Computed values

Q: What does r2SCAN with HSE06's shift give for glassy B0.5Si0.5O1.23N0.347 (remark: a learned potential made the glass)?
A: The computed Tauc gap is 5.61 eV and the refractive index at 633 nm is 1.569.

Task: estimate the r2SCAN+rVV10 result for glassy Ge22Si27Te23Se28 (remark: a learned potential made the glass).
Answer: density 4.257 g/cm³, Young's modulus 29.1 GPa, mean coordination 2.97, mean bond length 2.467 Å and formation energy -0.0937 eV/atom

Task: estimate the r²SCAN result for glassy Si72H28 (density 1.887 g/cm³) (remark: a learned potential made the glass).
Answer: static dielectric constant 10.1

Q: What does r²SCAN give for glassy 40.5B2O3·47.3SiO2·12.2Na2O (remark: a learned potential made the glass)?
A: The static dielectric constant is 4.46.

Q: What does r²SCAN give for glassy 31.6Al2O3·61.8SiO2·6.6TiO2 (remark: a learned potential made the glass)?
A: The formation energy is -2.99 eV/atom.

Task: estimate the r2SCAN with HSE06's shift result for amorphous Zn58In42 oxide (remark: a learned potential made the glass).
Answer: refractive index at 633 nm 2.174

Task: estimate the r2SCAN with HSE06's shift result for glassy Si47C16N26H11 (density 2.764 g/cm³) (remark: a learned potential made the glass; this method failed a lab check: refractive index).
Answer: refractive index at 633 nm 2.585

Q: What does r2SCAN with HSE06's shift give for glassy 61.4SiO2·16.9CaO·15.9TiO2·5.8Al2O3 (remark: a learned potential made the glass)?
A: The computed Tauc gap is 4.70 eV and the refractive index at 633 nm is 1.651.